Within r2SCAN+U, Ni5O4(AsO4)2 (C2) is found to have a total magnetic moment per atom of 0.11 Bohr magnetons per atom. CaGeO3 perovskite (Pnma) was studied in DFT (r2SCAN), where its calculated energy gap equals 2.88 eV. Within DFT (r2SCAN), the (100) surface of CoGa4 (Im-3m) (ending in half a plane of Ga over Co) is found to have a workfunction of 3.49 eV. Within DFT (r2SCAN), the (0001) surface of Ba3ZnTa2O9 (P-3m1) (ending in half a plane of Zn over Ba) is found to have a surface formation energy of 1.00 J m-2. Within DFT (r2SCAN), La15GdO24 (C2) is found to have a formation energy from the elements of -3.68 eV/atom. Within DFT (r2SCAN), the (123) Ba6Mg7F26 surface (Immm) (a half-occupied layer of F termination above F, 2 F, F, a half-occupied layer of F and MgF5) is found to have a F surface-atom displacement along the outward normal, referenced to the slab center of -0.69 Å. Within DFT (r2SCAN), a random solid solution of Ba2Ta7.5Nb7.5O32 (R-3) is found to have a ΔH_mix of -5.0 meV atom⁻¹, a regular-solution interaction parameter of -0.065 eV per shared site, a spin magnetisation per atom of 0.02 Bohr magnetons per atom, a ρ_calc of 7.52 g/cm3 and a departure of the cell volume from Vegard's law (positive if larger) of 0.2 %. Mg_Na in Na2Cu4S3 (C2/m) (4i site, fractional coordinates 0.17, 0, 0.34, growth regime where this defect forms most readily) was studied in r2SCAN with HSE06 band edges (remark: further charges may be stable), where its defect formation energy at mid-gap equals 1.14 eV.